Calculated properties

Within r²SCAN, hexagonal InHf4C2S [P-6m2] is found to have a volume of 16 Å³ per atom.

hexagonal ZnZr7 [P-6m2] was studied in GGA-PBEsol, where its volume equals 21 Å³ per atom.